{"compound": "Th3N4", "space_group": "R-3m", "method": "r²SCANh", "magnetic moment [Bohr magnetons per atom]": 0.00}
{"compound": "CoNb4S8", "space_group": "P63/mmc", "method": "r²SCAN+rVV10", "magnetic moment [Bohr magnetons per atom]": 0.00}
{"compound": "Fe3Cu", "space_group": "Pm-3m", "method": "DFT-r2SCAN", "magnetic moment [Bohr magnetons per atom]": 2.10}
{"compound": "ScPd2Ga", "space_group": "Fm-3m", "method": "r²SCAN+rVV10", "magnetic moment [Bohr magnetons per atom]": 0.00}